DFT results

PBEsol ΔSCF on r2SCAN+rVV10 geometries run on amorphous HfO2 with 6.7 F per nm², surface Hf atom (bonded to F and 5 O, and to O of the adsorbate; 3.3 Å below the adsorbate-free surface's top heavy atom) beside reacted acetic acid (split into C2H3O2 (on Hf) and H (on O)), coverage 0.84 per nm² (remark: its lab check passed, but had no case like this; one small patch, and a learned potential made the glass; the surface is metastable, as it has a lower form; its calibration, in a metal, may not carry over; other products may be lower; less sure for a transition metal in a compound) finished: binding energy Eb of the hafnium 4f7/2 level with respect to the vacuum level of the surface without adsorbates (calibrated to one measured line) = 21.80 eV
r2SCAN ΔSCF on r2SCAN+rVV10 geometries run on (101) surface of α-cristobalite SiO2 with a single-silanol density of 4.9 nm⁻², Hf atom (in HHfI2O; bonded to O and 2 I, and to 2 O of the surface) of the adsorbed product of the step O-HfI3* + H2O → O-HfI2(OH)* + HI (earlier: HfI4 binds at O-H and loses I as HI), 0.61 nm⁻² coverage (remark: its lab check passed, but had no case like this; its calibration, in a metal, may not carry over; the product may have lower forms; less sure for a transition metal in a compound) finished: binding energy Eb of the hafnium 4f7/2 level with respect to the vacuum level of the surface without adsorbates (calibrated to one measured line) = 22.93 eV